VCrN (space group P3̄1m, trigonal), superlattice period 2 + 2 by PBEsol+DMFT → maximum long-time d-shell magnetic moment in the paramagnetic phase 0.559 μ_B, maximum short-time (τ = 0) d-shell moment 2.084 μ_B, ratio of the quasiparticle effective mass to the band mass 1.525
Ti₂AlO (space group P6₃/mmc, hexagonal) by PBEsol+DMFT → maximum long-time d-shell magnetic moment in the paramagnetic phase 0.171 μ_B, maximum short-time (τ = 0) d-shell moment 1.604 μ_B, ratio of the quasiparticle effective mass to the band mass 1.253
Fe₃CoPdPt (space group P2/m, monoclinic), superlattice period 1 + 1 by PBEsol+DMFT → maximum long-time d-shell magnetic moment in the paramagnetic phase 2.466 μ_B, maximum short-time (τ = 0) d-shell moment 2.731 μ_B
NbS₂H, two-dimensional crystal, bilayer, 0° twist, S atop S by PBEsol+DMFT → maximum long-time d-shell magnetic moment in the paramagnetic phase 0.060 μ_B, maximum short-time (τ = 0) d-shell moment 1.647 μ_B
PdPtSi (space group P4/mmm, tetragonal), superlattice period 2 + 2 by PBEsol+DMFT → maximum long-time d-shell magnetic moment in the paramagnetic phase 0.011 μ_B, maximum short-time (τ = 0) d-shell moment 0.740 μ_B, ratio of the quasiparticle effective mass to the band mass 1.012
Ni4CuAu (space group P-3m1), 2 + 2 superlattice by PBEsol+DMFT → maximum long-time d-shell magnetic moment in the paramagnetic phase 0.367 μ_B, maximum short-time (τ = 0) d-shell moment 1.028 μ_B, ratio of the quasiparticle effective mass to the band mass 2.486
Ti₂C (dititanium carbide) (space group P3̄m1, trigonal) by PBEsol+DMFT → maximum long-time d-shell magnetic moment in the paramagnetic phase 0.109 μ_B, maximum short-time (τ = 0) d-shell moment 1.561 μ_B, ratio of the quasiparticle effective mass to the band mass 1.134
CoRhPt₄ (space group Cmmm, orthorhombic), superlattice period 1 + 1 by PBEsol+DMFT → maximum long-time d-shell magnetic moment in the paramagnetic phase 1.692 μ_B, maximum short-time (τ = 0) d-shell moment 1.975 μ_B, ratio of the quasiparticle effective mass to the band mass 2.446
Mg₂CrMoN₄ (space group P6̄m2, hexagonal), superlattice period 1 + 1 by PBEsol+DMFT → maximum long-time d-shell magnetic moment in the paramagnetic phase 0.152 μ_B, maximum short-time (τ = 0) d-shell moment 1.873 μ_B, ratio of the quasiparticle effective mass to the band mass 1.342
PtPdFe₃ (space group I4mm, tetragonal) by PBEsol+DMFT → maximum long-time d-shell magnetic moment in the paramagnetic phase 2.448 μ_B, maximum short-time (τ = 0) d-shell moment 2.717 μ_B
L21 MnCo₂Si by PBEsol+DMFT → maximum long-time d-shell magnetic moment in the paramagnetic phase 3.275 μ_B, maximum short-time (τ = 0) d-shell moment 3.479 μ_B
TiGeO4 (space group I41/a) by PBEsol+DMFT → maximum long-time d-shell magnetic moment in the paramagnetic phase 0.000 μ_B, maximum short-time (τ = 0) d-shell moment 1.154 μ_B
CrC (chromium monocarbide) (space group P6₃/mmc, hexagonal) by PBEsol+DMFT → maximum long-time d-shell magnetic moment in the paramagnetic phase 0.254 μ_B, maximum short-time (τ = 0) d-shell moment 1.880 μ_B, ratio of the quasiparticle effective mass to the band mass 1.360
tetragonal Mo2B (space group I4/mcm) by PBEsol+DMFT → maximum long-time d-shell magnetic moment in the paramagnetic phase 0.103 μ_B, maximum short-time (τ = 0) d-shell moment 1.735 μ_B, ratio of the quasiparticle effective mass to the band mass 1.097
Fe₂PtPdSiGe (space group P4mm, tetragonal), superlattice period 2 + 2 by PBEsol+DMFT → maximum long-time d-shell magnetic moment in the paramagnetic phase 1.623 μ_B, maximum short-time (τ = 0) d-shell moment 2.202 μ_B, ratio of the quasiparticle effective mass to the band mass 3.397
MnFe₃PdNi (space group Pm, monoclinic) by PBEsol+DMFT → maximum long-time d-shell magnetic moment in the paramagnetic phase 2.269 μ_B, maximum short-time (τ = 0) d-shell moment 2.916 μ_B
Mo3Rh (space group Pm-3n) by PBEsol+DMFT → maximum long-time d-shell magnetic moment in the paramagnetic phase 0.151 μ_B, maximum short-time (τ = 0) d-shell moment 1.780 μ_B, ratio of the quasiparticle effective mass to the band mass 1.171
MgRuZn (space group Amm2) by PBEsol+DMFT → maximum long-time d-shell magnetic moment in the paramagnetic phase 0.316 μ_B, maximum short-time (τ = 0) d-shell moment 1.414 μ_B, ratio of the quasiparticle effective mass to the band mass 1.354
A15 trivanadium silicide by PBEsol+DMFT → maximum long-time d-shell magnetic moment in the paramagnetic phase 0.285 μ_B, maximum short-time (τ = 0) d-shell moment 1.873 μ_B, ratio of the quasiparticle effective mass to the band mass 1.298
CoPt₂ (space group I4/mmm, tetragonal) by PBEsol+DMFT → maximum long-time d-shell magnetic moment in the paramagnetic phase 1.441 μ_B, maximum short-time (τ = 0) d-shell moment 1.853 μ_B, ratio of the quasiparticle effective mass to the band mass 2.725
DyCo2BC (space group I4mm) by PBEsol+DMFT → maximum long-time d-shell magnetic moment in the paramagnetic phase 0.022 μ_B, maximum short-time (τ = 0) d-shell moment 1.423 μ_B, ratio of the quasiparticle effective mass to the band mass 1.129
BaCo₂GaAs (space group Cmme, orthorhombic), superlattice period 2 + 2 by PBEsol+DMFT → maximum long-time d-shell magnetic moment in the paramagnetic phase 0.268 μ_B, maximum short-time (τ = 0) d-shell moment 1.432 μ_B, ratio of the quasiparticle effective mass to the band mass 1.411
MnP-type nickel germanide by PBEsol+DMFT → maximum long-time d-shell magnetic moment in the paramagnetic phase 0.038 μ_B, maximum short-time (τ = 0) d-shell moment 0.985 μ_B, ratio of the quasiparticle effective mass to the band mass 1.157
Ni₆MnBi (space group Fm3̄m, cubic), superlattice period 1 + 1 by PBEsol+DMFT → maximum long-time d-shell magnetic moment in the paramagnetic phase 3.698 μ_B, maximum short-time (τ = 0) d-shell moment 3.824 μ_B